Computed values

CdZnIn4O8 [R3m], neutral cadmium-on-zinc antisite defect, 56-atom cell by PBEsol+D3(BJ) → calculated largest energy gap near the Fermi level 0.336 eV, calculated highest occupied to lowest unoccupied eigenvalue gap 0.336 eV
BaGaAlSe4 [P4/nbm] by DFT-PBEsol → compression modulus 30 GPa
SrPt2GaAl [I-4m2], platinum-site copper, 1 in 10 by DFT-PBEsol → DOS near E_F (about ±0.4 eV) 0.468 states/eV per atom
Sc2C [P-3m1], scandium-site gold, 1 in 18 by DFT-r2SCAN → DOS near E_F (about ±0.4 eV) 0.646 states/eV per atom
In6GaP7 [Imm2], indium-site lead (site 3 of 3), 1 in 12 by DFT-PBEsol → calculated largest energy gap near the Fermi level 0.242 eV, calculated highest occupied to lowest unoccupied eigenvalue gap 0.000 eV
Zr5Ru6Al [Immm], neutral ruthenium-on-zirconium antisite defect (site 3 of 3), 24-atom cell by DFT-PBEsol → DOS near E_F (about ±0.4 eV) 0.524 states/eV per atom
Ca2CuN2 [I4/mmm], copper-site cadmium, 1 in 9 by DFT-HSE06 → DOS near E_F (about ±0.4 eV) 0.415 states/eV per atom
TiNiAl5 [R3m], titanium-site hafnium, 1 in 4 by AM05 (remark: doubtful: it includes the strain energy of another functional's geometry) → substitution energy 0.3 eV